compound & space group & theory & result \\
\hline
C17H18ClNO & P-1 & r2SCAN+rVV10 & shortest C–H bond length 1.08 Å; shortest C–O bond length 1.23 Å; shortest C–N bond length 1.36 Å; shortest C–C bond length 1.37 Å; shortest C–Cl bond length 1.74 Å \\
gallium tin selenide (GaSnSe) & R-3m, No. 166 & r2SCAN+rVV10 & shortest Ga–Se bond length 2.55 Å; shortest Ga–Sn bond length 2.62 Å \\